Computed values

| crystal | symmetry | case | theory | remark | P 2p core-level binding energy shift from the defect-free crystal [eV] |
|---|---|---|---|---|---|
| GaP | - | Si_Ga-Si_Ga pair, charge 0, atom: P with 2 Si at 2.25 to 2.28 Å and 2 Ga at 2.39 Å, 2.3 Å from the defect | HSE06 ΔSCF on r2SCAN geometries | such values missed their lab check, which had only other elements; one k-point can split like atoms by about 0.3 eV | 0.29 |
| zinc-blende InP | F-43m | P on In's site next to interstitial H, charge +1, atom: P with 1 H at 1.43 Å, 3 In at 2.56 Å and 1 P at 3.25 Å, 1.4 Å from the defect | HSE06 ΔSCF on r2SCAN geometries | such values missed their lab check, which had only other elements; one k-point can split like atoms by about 0.3 eV | 0.46 |